Within DFT-PBE, Be2SiO4 [I-4, No. 82] is found to have a net spin moment of 0.00 Bohr magnetons per atom.
Sr2FeO2(BO3) [Pnma, No. 62] was studied in DFT-r2SCAN, where its net spin moment equals 0.00 Bohr magnetons per atom.
Within DFT-r2SCAN, LaIrGa [Pnma, No. 62] is found to have a net spin moment of 0.00 Bohr magnetons per atom.
Within DFT-PBEsol, Ta2WMo3P2 [C2] is found to have a net spin moment of 0.00 Bohr magnetons per atom.
CsPO2F2 [I4_1md, No. 109] was studied in r2SCAN+rVV10, where its net spin moment equals 0.00 Bohr magnetons per atom.
LiBeF3 [Pnma, No. 62] was studied in r2SCAN0, where its net spin moment equals 0.00 Bohr magnetons per atom.
Within DFT-PBE, BaLaScO4 [I4mm, No. 107] is found to have a net spin moment of 0.00 Bohr magnetons per atom.
Ba2SnBr3Cl3 [Pnma, No. 62] was studied in HSEsol, where its net spin moment equals 0.00 Bohr magnetons per atom.
NaTlSn2 [P4/mmm] was studied in DFT-r2SCAN, where its net spin moment equals 0.00 Bohr magnetons per atom.
Ba2CoOsO6 [C2/m, No. 12] was studied in DFT-r2SCAN (remark: the magnetic order is undecided), where its net spin moment equals 0.00 Bohr magnetons per atom.
Within r2SCAN+rVV10, CsAg2TaS4 [I-42m, No. 121] is found to have a net spin moment of 0.00 Bohr magnetons per atom.
Within DFT-r2SCAN, ThTi2Si2C [Pmma, No. 51] is found to have a net spin moment of 0.00 Bohr magnetons per atom.